Simulation summary

L12 Fe3Ga in Pm-3m, titanium replacing gallium (TiGa), doped with 11.1% titanium | DFT-PBEsol (remark: doubtful) | density of states within about 0.4 eV of the Fermi level 0.768 states/eV per atom | spin polarisation near the Fermi level -23.91 % | net spin moment of the cell 59.5 μB | largest spin moment on one atom 2.312 μB
(001) NbRuP surface in Pnma, 3.6 Å thick film | HSEsol | work function 4.16 eV
TaNb2Ru5 in Pbam | HISS | density of states within about 0.4 eV of the Fermi level 0.276 states/eV per atom
ordered CaTe0.75Se0.25 in Pm-3m, neutral tellurium on the selenium site (TeSe), supercell of 32 atoms | hybrid DFT (HSE06) | mean outward shift of the defect site's first shell of neighbours 0.103 Å | largest shift of a host atom 0.103 Å
UPdSn in P63/mmc, neutral uranium-site vacancy (VU), supercell of 36 atoms | DFT-PBEsol | mean outward shift of the defect site's first shell of neighbours -0.019 Å | largest shift of a host atom 0.164 Å
CaPdNi2 in R-3m, neutral Ni vacancy, 36-atom cell | r²SCAN+rVV10 | density of states within about 0.4 eV of the Fermi level 0.690 states/eV per atom | spin polarisation near the Fermi level -51.00 % | net spin moment of the cell 8.853 μB | largest spin moment on one atom 0.630 μB
SrAuZn3 in I4mm | vdW-DF3-opt1 (remark: doubtful: it includes the strain energy of another functional's geometry) | energy of formation -0.40 eV per atom
rock-salt GaN in Fm-3m, W substituting for Ga, 1 in 16 | DFT (LDA) (remark: doubtful: it includes the strain energy of another functional's geometry) | substitution energy 2.08 eV
In6P5As in C2 | DFT-PBEsol | theoretical band gap 0.40 eV
PoHgSe2 in C2/m, free-standing 2D crystal, number of layers: 3 | MGGAC | mean electron mass 0.34 electron masses
LaCoBC in Cc | SCAN (remark: doubtful: the average over energy may be far from the value at the Fermi level itself, and can even change the other way) | density of states within about 0.4 eV of the Fermi level 0.584 states/eV per atom
(010) InBiTe surface in Pnma, 4.4 Å thick film | DFT (r2SCAN) | surface energy 0.38 J/m²
MoRu3Al2 in P4/mmm, germanium replacing aluminum (GeAl), 1 in every 8 substituted | DFT (r2SCAN) | lattice constant a 2.993 Å | lattice constant c 9.196 Å | mean distance from the doped site to its 14 nearest neighbours 2.765 Å | change in volume per atom -0.119 %
V3Al2C in P4132 | DFT (LDA) (remark: doubtful: it includes the strain energy of another functional's geometry) | energy of formation -0.41 eV per atom
Cd2B2O5 in P-1, Al substituting for Cd (site 2 of 2), 1 in 8 | BLYP+D3(BJ) | theoretical widest gap near the Fermi level 2.580 eV | theoretical gap between filled and empty levels 0.000 eV
Pd5Sn in R32, lithium replacing palladium (LiPd) (next to 10 Pd and 2 Sn), 1 in every 20 substituted | hybrid DFT (HSE06) | substitution energy -0.81 eV
ordered CdTe0.5Se0.5 in P-4m2 | WC (remark: doubtful: it includes the strain energy of another functional's geometry) | energy of mixing from CdSe and CdTe in the F-43m structure 13.70 meV/atom
ScGaAlP3 in C222 | DFT (r2SCAN) (remark: doubtful) | hole mass (harmonic mean over directions) 0.729 m_e
Sc5Sb4Se in I4/m | DFT (r2SCAN) | lattice constant a 9.176 Å | lattice constant c 5.828 Å | density 5.351 g/cm³ | mean distance to the nearest neighbour 2.868 Å | mean distance from Sb to its 6 nearest neighbours 2.918 Å
CaZnO2 in P3121 | r²SCAN+D3(BJ) | mean electron mass 0.40 electron masses
Cs4CdFeF8 in Cmmm | DFT (r2SCAN) | theoretical band gap 1.14 eV
Y8Sb3PTe4 in R-3m, neutral yttrium-site vacancy (VY) (next to 1 P, 2 Sb and 3 Te), pure-element reservoirs, 32-atom supercell | r²SCAN+SOC (remark: doubtful: it includes the strain energy of another functional's geometry) | defect formation energy 2.03 eV
InGa2Te2Se in Cm | optB88-vdW | mean electron mass 0.20 electron masses
Al4B2N2AsP3 in P1 | DFT (r2SCAN) | energy of formation -0.65 eV per atom